According to DD-PBE0 on HSE06 geometries, the Cu-Mg pair (Cuᵢ–Mg_Hf) in baddeleyite-type hafnia (charge +2, spin 1/2, about C1 symmetry, nucleus: Hf with 7 O at 2.06 to 2.18 Å, 2.17 Å from the atom with the most spin) has a net spin on the atom (in its Voronoi cell) of -0.011 electrons.